Computed values

a bilayer of GaSe-type Ga2SSe (S-Ga-Ga-Se from the bottom) on GaSe midway between AbbA BccB and AbbA CaaC stacking, sites lettered from the bottom, anions in capitals, strained to a common lattice
functional: r²SCAN+rVV10
remark: not checked against measurements
ΔE_stack w.r.t. AbbA BccB: 14.99 meV per unit cell
vertical separation between the closest atomic planes of neighboring layers: 3.355 Å
potential step (top vacuum minus bottom vacuum): 214.8 mV

bilayer GeI₂ (parallel, AbC BcA stacking), stacking listed bottom to top, anions in uppercase
functional: LDA
remark: not checked against measurements
energy difference ΔE from the AbC AbC configuration: 9.06 meV per unit cell
vertical separation between the closest atomic planes of neighboring layers: 3.276 Å
interlayer shear phonon frequency with the layers treated as rigid: 11.9 cm-1
wavenumber of the rigid-layer breathing mode: 26.3 cm-1

W(110)/a-HfO₂/W(110) MIM structure with 6.2 added oxygen atoms per nm², Hf atom (bonded to 6 O at 2.03 to 2.37 Å and 1 H at 2.17 Å; bonded to the added H; 3.0 Å into the amorphous HfO2 from the electrode's outer plane) at H on O's site (1.3 Å outside the electrode's outer plane) in a stack
functional: r²SCAN
remark: one small model of the interface; the stack has a lower, rebuilt form
ground-state Bader charge of Hf: 2.55 e
electron gain on the core-hole atom in bands within about 1 eV of the Fermi level: 0.70

monoclinic ZrO2 in P21/c, C on O's site, on the O site with 3 Zr neighbours at a mean 2.09 Å, net spin 0 μB at charge +4 and 1 μB at charge +3
functional: HSE06
remark: it has rearranged away from the named sites; from an extrapolated curve; such barriers missed their lab check, and real ones can be far lower
classical barrier to electron trapping by the defect in charge state +4, from configuration-coordinate curves: 0.59 eV

reaction Ni(acac)2* → Ni(acac)* + acac* on Ni/Si-terminated NiSi(111) precovered with 5.2 Cl per nm², 1.54 nm² cell, acac: acetylacetonate
functional: harmonic transition-state theory on rev-vdW-DF2
remark: this method missed its lab check on clean surfaces' barriers; the layer rearranges into a higher form than its reference, and a lower one may exist; the search may have missed a lower arrangement of the layer; a lower path may have been missed; the saddle is mainly another motion than the bond's breaking; may be too fast, as any rise to the separated fragments isn't counted; DFT didn't follow the whole path
log10 of the rate constant of the forward reaction in s⁻¹ at 200 °C: 9.3
log10 of the rate constant of the forward reaction in s⁻¹ at 300 °C: 10.0
log10 of the rate constant of the forward reaction in s⁻¹ at 400 °C: 10.5

cubic CoAl in No. 221, C atoms dispersed at random in the lattice interstices, 11.8 per 100 host sites, ferromagnetic initial configuration
functional: PBEsol
remark: a cell changed shape, which a film might not allow; not fully relaxed
magnetic moment magnitude averaged over atoms: 0.15 Bohr magnetons
max. abs. site magnetic moment: 0.79 Bohr magnetons

interfacial Mn replacing Cu in the CSL-matched θ-CuAl₂/TiN (001)/(001) interface with Al-terminated θ-CuAl₂, 1 solute per 0.72 nm², 1:4 surface unit cell match, twist angle 0°, TiN strain 0.3% and 0.3%
functional: RPBE
remark: the same calculation in r2SCAN missed its lab check; an idealized interface, with no sites tried inside the TiN
Δ(2γ_int) per solute atom in the Rice-Wang model, solute on the TiN fracture surface (negative = embrittling): 3.37 eV

the reaction MoCl4* + SiI3* → MoCl3* + SiClI3* on Si-terminated hexagonal MoSi2(10-11)
functional: harmonic transition-state theory on rev-vdW-DF2
remark: this method missed its lab check on barriers; the surface itself rearranges; an adsorbate has partly split; a lower path, on which other bonds change too, may exist
log₁₀(k_1/s⁻¹), forward step, per site with θ = 1 for each adsorbed reactant, T = 200 °C: -4.7
log₁₀(k_1/s⁻¹), forward step, per site with θ = 1 for each adsorbed reactant, T = 300 °C: -1.6
log₁₀(k_1/s⁻¹), forward step, per site with θ = 1 for each adsorbed reactant, T = 400 °C: 0.5